DFT results

| Compound | Symmetry | Theory | Remark | net magnetization [Bohr magnetons per atom] |
|---|---|---|---|---|
| CsMo6Se7 | R-3 | r²SCAN | - | 0.00 |
| SrCa2Ir | Cmcm | r²SCAN | - | 0.00 |
| NpPd7 | Fm-3m | r²SCAN | - | 0.00 |
| MnRu3 | P63/mmc | r²SCAN | - | 0.29 |
| TmGaO3 | Pnma | HSEsol | 4f moments left out | 0.00 |
| jeppeite (K2Ti6O13) | C2/m | r²SCAN | - | 0.00 |
| TlAs3O8 | C2/c | HSE06 | - | 0.00 |
| Y4Fe2InGe4 | C2/m | r²SCAN | - | 0.46 |
| cubic CdTe | - | HSE06 | - | 0.00 |
| Cu2ZnSnTeSe3 | P1 | r²SCAN | - | 0.00 |
| perovskite TbRhO3 | - | r2SCAN+rVV10 | 4f moments left out | 0.00 |
| As2Te2Se | R-3m | rev-vdW-DF2 | - | 0.00 |
| icosahedral boron arsenide (B6As) | - | r2SCAN+rVV10 | - | 0.00 |
| TmCrO3 | Pnma | r²SCAN | 4f moments left out | 0.00 |
| DyHfB4 | P6/mmm | r²SCAN | 4f moments left out | 0.00 |
| CaRhGa6 | P4/mmm | r²SCAN | - | 0.00 |